polar orthorhombic (Pca21) ZrO2 with Ba on 6.25% of the cation sites and Ta on 12.5% of the cation sites, stress-free, one quasi-random Zr26Ta4Ba2O64 cell, single domain, axis 1 the long one and 3 along the polarization as counted from fluorite; r2SCAN (remark: not checked against measurements); elastic constant C11: 247 GPa; elastic constant C22: 319 GPa; elastic constant C33: 306 GPa; elastic constant C23: 100 GPa; elastic constant C13: 64 GPa; elastic constant C12: 91 GPa
polar orthorhombic (Pca21) HfO$_2$ with Y on 3.12% of the cation sites and H on 1.56% of the anion sites, σ = 0, Hf$_{31}$YO$_{63}$H SQS (one configuration), monodomain, direction 1 = longest axis, direction 3 = +P defined from the fluorite structure; PBEsol (remark: not checked against measurements); elastic constant C11: 385 GPa; elastic constant C22: 393 GPa; elastic constant C33: 384 GPa; elastic constant C23: 130 GPa; elastic constant C13: 118 GPa; elastic constant C12: 151 GPa